Calculated properties

The band of the O-H stretch of hydrogen-bonded OH bonded to Si (the higher in wavenumber of 2 such; one mode per cell) at the reacting site before the step Sn-O-H* + HfCl4 → Sn-O-HfCl3* + HCl (earlier: SnCl4 binds at O-H and loses Cl as HCl, then H2O replaces the grafted group's Cl with OH, releasing HCl (three times)) on α-cristobalite SiO2(101) with 4.9 single silanols per nm² (1.6 nm² cell) was studied in PBEsol (remark: such values missed their lab check in r2SCAN+rVV10), where its harmonic frequency equals 3196 1/cm.